crystal; case; theory; remark; C 1s core-level shift relative to C bonded to 3 H and one N in gas-phase Hf(NEtMe)4 [eV]; ΔBE_initial-state(C 1s) vs. C bonded to 3 H and N in Hf(NEtMe)4(g) [eV]; C 1s core-level shift (final-state part only) vs. C bonded to 3 H and N in gas-phase tetrakis(ethylmethylamino)hafnium [eV]
α-cristobalite SiO2(101) with 4.9 single silanols per nm²; "C atom (in C6H16HfN2; bonded to 3 H and N; one of 2 alike) of the adsorbed product of the step O-Hf(NEtMe)3* + H → O-Hf(NEtMe)2* + HNEtMe (earlier: Hf(NEtMe)4 binds at O-H and loses NEtMe as HNEtMe), coverage 0.61 per nm²"; r²SCAN ΔSCF on r²SCAN+rVV10 geometries; "not checked against measurements; the product may have lower forms"; 0.15; 0.51; -0.36